Task: estimate the PBEsol result for a (110)-oriented surface of orthorhombic MoTiN (No. 74) (film 5.9 angstroms in thickness).
Answer: surface formation energy 2.88 J/m²

Task: estimate the PW91 result for the (010) surface of Ni2GeSi (P21/m) (6.8 Å film) (remark: doubtful: it includes the strain energy of another functional's geometry).
Answer: surface formation energy 1.72 J/m²

When Cu (Fm-3m) is measured, the mean surface energy is 1.78 J/m².
Task: estimate the EAM (force field) result for a (110)-oriented surface of cubic copper (Cu) (No. 225) (film 6.3 angstroms in thickness).
Answer: surface formation energy 1.39 J/m²

Q: What does PBEsol give for the (11-20) surface of MgSiN2 (P3m1) (9.3 Å film)?
A: The surface formation energy is 0.95 J/m².

Q: What does MACE-MPA-0 (machine-learned potential) give for the (11-20) surface of HfTa2O6 (P-3m1) (3.6 Å film)?
A: The surface formation energy is 0.81 J/m².

Task: estimate the SevenNet-l3i5+D3(BJ) (machine-learned potential) result for a (100)-oriented surface of monoclinic GaAlO3 (No. 12) (film 17.7 angstroms in thickness).
Answer: surface formation energy 0.72 J/m²

Task: estimate the RPBE result for a (010)-oriented surface of monoclinic Au3Pt (No. 12) (film 4.3 angstroms in thickness) (remark: doubtful: it includes the strain energy of another functional's geometry).
Answer: surface formation energy 1.19 J/m²

Q: What does PBE give for a (100)-oriented surface of tetragonal MnMgGe (No. 129) (film 5.8 angstroms in thickness)?
A: The surface formation energy is 1.28 J/m².

Measurements on ZrO2 (tetragonal, P42/nmc) find a mean surface energy of 0.9 J/m² (nanostructure, surface enthalpy, nanocrystalline samples, area from XRD crystallite size, oxide melt solution calorimetry).
Q: What does PBE give for the (100) surface of ZrO2 (P42/nmc) (5.4 Å film)?
A: The surface formation energy is 1.69 J/m².

Q: What does LDA give for a (110)-oriented surface of rock-salt rubidium bromide (No. 225) (film 14.9 angstroms in thickness) (remark: doubtful: it includes the strain energy of another functional's geometry)?
A: The surface formation energy is 0.26 J/m².

Q: What does MACE-MPA-0 (machine-learned potential) give for the (11-20) surface of O2-LiCoO2 (P63mc) (5.6 Å film)?
A: The surface formation energy is 1.31 J/m².

Q: What does PBEsol give for the (110) surface of PdNiGeSi (Pmm2) (4.6 Å film)?
A: The surface formation energy is 0.95 J/m².

Q: What does rSCAN give for a (100)-oriented surface of monoclinic In4Au (No. 12) (film 12.1 angstroms in thickness) (remark: doubtful: it includes the strain energy of another functional's geometry)?
A: The surface formation energy is 0.42 J/m².

Q: What does PBEsol give for a (100)-oriented surface of C38-type manganese aluminum germanide (film 5.8 angstroms in thickness)?
A: The surface formation energy is 1.69 J/m².

Q: What does r²SCAN give for the (001) surface of AlCu (C2/m) (21.6 Å film) (remark: doubtful: it includes the strain energy of another functional's geometry)?
A: The surface formation energy is 1.15 J/m².

Experimentally, Si3N4 (phase not stated) has a mean surface energy of 1.8 J/m² (clean powder surface).
Task: estimate the PET-OMat-S (machine-learned potential) result for a (0001)-oriented surface of beta-silicon nitride (film 4.4 angstroms in thickness).
Answer: surface formation energy 2.82 J/m²

Task: estimate the PBE result for a (110)-oriented surface of tetragonal WZrTe8 (No. 89) (film 13.7 angstroms in thickness) (remark: doubtful: it includes the strain energy of another functional's geometry).
Answer: surface formation energy 0.16 J/m²

Task: estimate the PET-OMat-S (machine-learned potential) result for a (0001)-oriented surface of D019 Cd3Mg (film 10.0 angstroms in thickness).
Answer: surface formation energy 0.35 J/m²

Task: estimate the PBEsol result for a (11-20)-oriented surface of rhombohedral AlBNSb (No. 160) (film 5.1 angstroms in thickness).
Answer: surface formation energy 0.72 J/m²

Q: What does PBEsol give for the (110) surface of beta-HgS (F-43m) (12.5 Å film)?
A: The surface formation energy is 0.23 J/m².

Q: What does LDA give for the (100) surface of Pb2SnSe3 (I4/mmm) (8.6 Å film) (remark: doubtful: it includes the strain energy of another functional's geometry)?
A: The surface formation energy is 0.38 J/m².

Q: What does LDA give for a (110)-oriented surface of antifluorite sodium selenide (film 14.5 angstroms in thickness)?
A: The surface formation energy is 0.46 J/m².

Task: estimate the PBE result for a (110)-oriented surface of LiMgPdSn-type CoFeVSi (film 6.0 angstroms in thickness).
Answer: surface formation energy 2.16 J/m²

In experiments on Ag (Fm-3m), the mean surface energy is 1.14 J/m².
Task: estimate the r²SCAN result for a (001)-oriented surface of face-centered cubic elemental silver (film 10.1 angstroms in thickness).
Answer: surface formation energy 0.99 J/m²

Task: estimate the PET-MAD-S 1.6 (machine-learned potential) result for the (100) surface of HfSi2 (Fddd) (5.1 Å film).
Answer: surface formation energy 2.01 J/m²

Task: estimate the PBE+D3(BJ) result for a (11-20)-oriented surface of rhombohedral ZnMg3Se4 (No. 166) (film 5.7 angstroms in thickness) (remark: doubtful: it includes the strain energy of another functional's geometry).
Answer: surface formation energy 1.18 J/m²

Task: estimate the PBEsol result for the (010) surface of Pt2AuAg (C2/m) (7.0 Å film).
Answer: surface formation energy 1.81 J/m²

Task: estimate the LDA result for a (110)-oriented surface of CsCl-type AgSc (film 7.3 angstroms in thickness) (remark: doubtful: it includes the strain energy of another functional's geometry).
Answer: surface formation energy 1.35 J/m²

Task: estimate the rSCAN result for a (0001)-oriented surface of hexagonal Ti3Pb (No. 194) (film 9.4 angstroms in thickness) (remark: doubtful: it includes the strain energy of another functional's geometry).
Answer: surface formation energy 1.43 J/m²

Experiment gives TiO2 (rutile, P42/mnm) a mean surface energy of 2.2 J/m² (calorimetry).
Q: What does Buckingham (force field) give for a (001)-oriented surface of titania-II (film 7.4 angstroms in thickness)?
A: The surface formation energy is 1.89 J/m².

Q: What does LDA give for a (010)-oriented surface of orthorhombic Hf4CN (No. 65) (film 7.6 angstroms in thickness) (remark: doubtful: it includes the strain energy of another functional's geometry)?
A: The surface formation energy is 2.63 J/m².

Task: estimate the vdW-DF result for a (010)-oriented surface of monoclinic Al2AgNi (No. 12) (film 4.3 angstroms in thickness) (remark: doubtful: it includes the strain energy of another functional's geometry).
Answer: surface formation energy 1.24 J/m²